| Crystal | System | Theory | Remark | Result |
|---|---|---|---|---|
| H/Si(110) surface, H-covered everywhere but the reaction site | reaction SbH3(g) → SbH2* + H* (dissociative adsorption) at two bonded surface atoms (bare Si and bare Si), surface cell area 1.25 nm² | transition-state theory on HSE06-D3(BJ)//r2SCAN+rVV10 | r2SCAN+rVV10 missed its lab check on barriers | log k (base 10, s⁻¹) referenced to the adsorbed state, T = 1000 °C 11.6 |
| α-cristobalite SiO2(101) terminated by 4.9 non-geminal single silanol groups per nm² | reaction O-Ru(EtCp)* + H2O → O-Ru(OH)* + EtCpH (co-reactant's ligand exchange; following O-H* + Ru(EtCp)(dmpd) → O-Ru(EtCp)* + Hdmpd; the grafted Ru is bonded to one O and one OH of the surface; dmpd = 2,4-dimethylpentadienyl), surface cell area 1.63 nm² | transition-state theory on HSE06-D3(BJ)//r2SCAN+rVV10 | r2SCAN+rVV10 missed its lab check on barriers; a lower path may exist; a spin crossing wasn't calculated; the products lie above the transition state | log k (base 10, s⁻¹) referenced to the adsorbed state, T = 300 °C 2.2; log k (base 10, s⁻¹) referenced to the adsorbed state, T = 400 °C 3.6 |
| otherwise clean Si(001)-(2×1) with rebonded SB step edges | reaction H* + H* → H2(g) (recombinative desorption) at the two atoms of the upper terrace's last dimer (Ge-H and Ge-H), surface cell area 4.73 nm² | transition-state theory on rev-vdW-DF2//r2SCAN+rVV10 | r2SCAN+rVV10 missed its lab check on barriers; the steps were kept buckled, though a level form with spins is lower in some methods | log k (base 10, s⁻¹), 400 °C 2.4; log k (base 10, s⁻¹), 600 °C 5.0; log k (base 10, s⁻¹), 800 °C 6.7; log k (base 10, s⁻¹), 1000 °C 7.9 |